Calculated properties

## a free-standing (-111) film of 6 cation layers cut from monoclinic (P21/c) ZrO2, bare, doped with 1 Ce for Zr per 44 Å² cell, dopants in the outermost cation layer
r²SCAN on r²SCAN+rVV10 geometries results
remark: not checked against measurements
solution energy (taking up fluorite CeO2 and giving off monoclinic ZrO2): -0.094 eV per Ce
change on doping in the vacuum-level step (face near the dopants minus far face): -0.38 eV